Calculated properties

BeAl2O4 (space group Pnma), (100) surface, slab: large by the study of adsorption in HSE06+D4 (starting from r2SCAN's structures) -> energy of adsorption of OH from the D4-corrected HSE06 hybrid functional 0.75 eV
magnesium nickel rhodium arsenide (Mg₄NiRh₆As₆) (space group I4̄m2), (111)-oriented surface by RPBE -> E_ads(H) from RPBE -0.26 eV, DFT-RPBE CH₃ adsorption energy 0.77 eV, relative adsorption energy Ead(H) − Ead(CH₃) at the RPBE level -1.04 eV